Simulation summary

[PBEsol] In2Ga3Sb2As3 (space group Imm2, no. 44): elastic Debye temperature = 252.7 K
[PBEsol] ordered Sc0.8Ga0.2N (space group I4/m, no. 87): elastic Debye temperature = 803.0 K